Calculated properties

PBEsol ΔSCF on r2SCAN+rVV10 geometries run on (NH₂ + H)/Si(100)-(2×1) (one pair per dimer, all NH₂ on one side of the row), I atom (bonded to Si; accepting an H bond from N) of intact adsorbed SiH2I2, surface coverage 0.85 nm⁻² (remark: its lab check passed, but had no case like this; at best metastable, as a reacted form is lower) finished: core-level I 3d5/2 binding energy (from the vacuum level of the adsorbate-free surface, calibrated to one measured line) = 623.08 eV
RPBE ΔSCF on r2SCAN+rVV10 geometries run on clean Pt(111), I atom (bonded to 3 Pt of the surface; one of 2 alike) of reacted SiH2I2 (split into SiH (on Pt), H (on Pt) and 2 × I (on Pt)), surface coverage 0.94 nm⁻² (remark: its lab check passed, but had no case like this; other products may be lower) finished: core-level I 3d5/2 binding energy (from the Fermi level, calibrated to one measured line) = 619.63 eV
r2SCAN ΔSCF on r2SCAN+rVV10 geometries run on bare TiN(100) surface, I atom (bonded to Ti of the surface) of reacted SiI4 (split into I3Si (on Ti) and I (on Ti)), surface coverage 0.86 nm⁻² (remark: its lab check passed, but had no case like this; other products may be lower) finished: core-level I 3d5/2 binding energy (from the Fermi level, calibrated to one measured line) = 618.94 eV
HSE06 ΔSCF on r2SCAN+rVV10 geometries run on Si0.5Ge0.5(100)-(2×1), with one Cl on each dimer atom, I atom (in H2ISi; bonded to Si) of reacted SiH2I2 (split into ClH2ISi (with Cl from the slab, with no bond to the surface) and I (on Ge)), coverage 0.82 per nm² (remark: its lab check passed, but had no case like this; one random arrangement of the alloy; other products may be lower) finished: core-level I 3d5/2 binding energy (from the vacuum level of the adsorbate-free surface, calibrated to one measured line) = 625.72 eV
RPBE ΔSCF on r2SCAN+rVV10 geometries run on NiSi(010) (clean surface, Pnma indexing, b = shortest axis), I atom (bonded to Si, and to Ni of the surface) of intact adsorbed SiI4, surface coverage 0.89 nm⁻² (remark: its lab check passed, but had no case like this; the thin slab distorts; the surface is metastable, as it has a lower form; partly dissociated, with a bond stretched by over 18%; at best metastable, as a reacted form is lower) finished: core-level I 3d5/2 binding energy (from the Fermi level, calibrated to one measured line) = 619.64 eV
r2SCAN ΔSCF on r2SCAN+rVV10 geometries run on clean Ge(100)-p(2×2) surface with asymmetric dimers, I atom (bonded to Hf, and to Ge of the surface; I-Hf 2.86 Å, I-surface Ge 2.92 Å; one of 2 alike) of intact adsorbed HfI4, surface coverage 0.78 nm⁻² (remark: its lab check passed, but had no case like this) finished: core-level I 3d5/2 binding energy (from the vacuum level of the adsorbate-free surface, calibrated to one measured line) = 624.75 eV
PBEsol ΔSCF on r2SCAN+rVV10 geometries run on low-cristobalite SiO₂ (101) facet terminated by single silanols at 4.9/nm², I atom (bonded to Ta; one of 5 alike) of intact adsorbed TaI5, surface coverage 0.61 nm⁻² (remark: its lab check passed, but had no case like this) finished: core-level I 3d5/2 binding energy (from the vacuum level of the adsorbate-free surface, calibrated to one measured line) = 625.27 eV
r2SCAN ΔSCF on r2SCAN+rVV10 geometries run on bare AlN(101̄0) surface, I atom (bonded to Si, and to Al of the surface) of intact adsorbed SiH2I2, surface coverage 1.08 nm⁻² (remark: its lab check passed, but had no case like this; at best metastable, as a reacted form is lower) finished: core-level I 3d5/2 binding energy (from the vacuum level of the adsorbate-free surface, calibrated to one measured line) = 624.90 eV
PBEsol ΔSCF on r2SCAN+rVV10 geometries run on Ir(111), with a quarter layer of O in fcc hollows (2×2), I atom (bonded to Ti) of intact adsorbed TiI4, coverage 0.98 per nm² (remark: its lab check passed, but had no case like this; at best metastable, as a reacted form is lower; a bond of the surface opens) finished: core-level I 3d5/2 binding energy (from the Fermi level, calibrated to one measured line) = 618.50 eV
HSE06 ΔSCF on r2SCAN+rVV10 geometries run on OH-terminated m-ZrO₂(1̄11) (4.5 bridging OH nm⁻²), I atom (bonded to Si, and to Zr of the surface; accepting 2 H bonds from O) of intact adsorbed SiH2I2, surface coverage 0.75 nm⁻² (remark: its lab check passed, but had no case like this; at best metastable, as a reacted form is lower; a bond of the surface opens) finished: core-level I 3d5/2 binding energy (from the vacuum level of the adsorbate-free surface, calibrated to one measured line) = 623.60 eV